Computed values

crystal	space group	functional	result
Sc5Co4Au	P4/mmm	DFT-r2SCAN	EFG tensor eigenvalue V_zz for Au -23.0 ×10²¹ V/m²; gold electric field gradient (EFG) asymmetry parameter 0.00; absolute value of the nuclear quadrupole coupling constant of gold 305 MHz; highest-frequency Au NQR line 152 MHz
Ir2Ta9S6	P-62m	DFT-r2SCAN	EFG tensor eigenvalue V_zz for Ir 27.1 ×10²¹ V/m²; iridium electric field gradient (EFG) asymmetry parameter 0.00; absolute value of the nuclear quadrupole coupling constant of iridium 534 MHz; highest-frequency Ir NQR line 267 MHz